{"compound": "Sc4RuNi2Zn", "space_group": "R-3m", "method": "r²SCAN-L", "remark": "doubtful: it includes the strain energy of another functional's geometry", "heat of formation [eV atom⁻¹]": -0.50}